First-principles data

BEEF-vdW predicts that CoTl₂ (Fddd, orthorhombic) has a density of states N(E) averaged over approximately E_F ± 0.4 eV of 0.989 states/eV per atom, a spin polarization near the Fermi level of -54.45 % and a highest spin moment of any atom of 1.364 μB. optB88-vdW gives SnGe₁₁ (C222, orthorhombic) a density of states N(E) averaged over approximately E_F ± 0.4 eV of 0.051 states/eV per atom. HSE gives SrPtGe (P2₁3, cubic) a density of states N(E) averaged over approximately E_F ± 0.4 eV of 0.186 states/eV per atom. r²SCAN gives TiVPb2S8 (P-3m1) (on the lattice of TiVSn2S8) a density of states N(E) averaged over approximately E_F ± 0.4 eV of 0.316 states/eV per atom, a spin polarization near the Fermi level of 56.48 % and a highest spin moment of any atom of 1.295 μB. r²SCAN predicts that Mn₂Rh₅Cu (I4/mmm, tetragonal) (at 16 GPa) (remark: not the ground state) has a density of states N(E) averaged over approximately E_F ± 0.4 eV of 1.029 states/eV per atom and a highest spin moment of any atom of 3.455 μB. HSEsol gives RhNiPt₂Al₄ (Imm2, orthorhombic) a density of states N(E) averaged over approximately E_F ± 0.4 eV of 0.314 states/eV per atom. rev-vdW-DF2 predicts that TiSn3SSe7 (Pm) (-1.6% biaxial strain in the (001) plane) has a density of states N(E) averaged over approximately E_F ± 0.4 eV of 0.333 states/eV per atom, an E(ε) − E(0) of 3.493 meV per atom and a direction-averaged in-plane stress σ_ip (positive for tension) of -1.439 GPa. r2SCAN+rVV10 gives MnNi5Cu6 (Immm) (at 9 GPa) a density of states N(E) averaged over approximately E_F ± 0.4 eV of 0.815 states/eV per atom, a spin polarization near the Fermi level of -40.60 % and a highest spin moment of any atom of 3.756 μB. r²SCAN gives Ta₂MoWSi₂C₆ (Cm, monoclinic) (+2.4% biaxial strain in the (001) plane, other dimensions held) a density of states N(E) averaged over approximately E_F ± 0.4 eV of 0.406 states/eV per atom, an E(ε) − E(0) of 22.41 meV per atom and a direction-averaged in-plane stress σ_ip (positive for tension) of 11.54 GPa. HSE predicts that Cu₉In₂Ge (I4/mmm, tetragonal) (I4/mmm order with 56% unlike pairs) (remark: doubtful) has a density of states N(E) averaged over approximately E_F ± 0.4 eV of 0.211 states/eV per atom. LAK predicts that Sn₈GePb₇ (P-4, tetragonal) (at 1 GPa) has a density of states N(E) averaged over approximately E_F ± 0.4 eV of 0.141 states/eV per atom. GGA-PBEsol predicts that Sr₂TiPtO₆ (P4/mcc, tetragonal) has a density of states N(E) averaged over approximately E_F ± 0.4 eV of 0.313 states/eV per atom and an energy relative to the I4/m ordering of 37.35 meV per atom. r²SCAN predicts that In₂Al₄N₃As₃ (Cm, monoclinic) has a density of states N(E) averaged over approximately E_F ± 0.4 eV of 0.056 states/eV per atom. GGA-PBEsol predicts that Ge10SiC (Cm) (at 2 GPa) has a density of states N(E) averaged over approximately E_F ± 0.4 eV of 0.113 states/eV per atom. r²SCAN gives RaSrCaFeS₆ (F-43m, cubic) (spins ferromagnetic) a density of states N(E) averaged over approximately E_F ± 0.4 eV of 0.580 states/eV per atom, a spin polarization near the Fermi level of -44.21 % and a highest spin moment of any atom of 2.436 μB. r²SCAN predicts that Ni₃Ag₅ (Cmmm, orthorhombic) (spins alternating (100) planes) has a density of states N(E) averaged over approximately E_F ± 0.4 eV of 0.929 states/eV per atom and a highest spin moment of any atom of 0.491 μB.